DFT results

compound	symmetry	functional	result
U3PaK2O12	R-3m	HSE06	maximum magnitude of the atomic-sphere moment μ(U) 0.45 μB
SrCuC2O6	P-1	HSE06	maximum magnitude of the atomic-sphere moment μ(Cu) 0.77 μB
Cu(IO3)2 (cupric iodate)	P21/m	HSE06	maximum magnitude of the atomic-sphere moment μ(Cu) 0.77 μB